First-principles data

PBEsol on HSE06 geometries gives Cl on O's site next to Si on Zr's site in monoclinic ZrO2 (space group P21/c) (charge 0, spin 1/2, on the O site with 3 Zr at a mean 2.09 Å, about C1 symmetry, nucleus: Zr with 7 O at 2.05 to 2.31 Å, 3.3 Å from the atom with the most spin) (remark: hardly checked against measurements for such a metal; this charge is never the stable one; much of the isotropic part may be the PAW potential's error; the isotropic part is numerically unsure by about 3 MHz; the orbital term is left out, and may be large; the isotropic part lacks core polarization) a ⁹¹Zr Fermi contact term A_iso of 8.56 MHz.